Crystal, Case, Method, Remark, E_mix (reference: SnPt2S2Se4 and SnPt2S2Te4 sheets of the same type) [meV/atom]
SnPt2S2Te3Se, sheet, LAK, -, 4.428
SnPt2S2TeSe3, sheet, HSE06 hybrid DFT, doubtful: it includes the strain energy of another functional's geometry, 5.819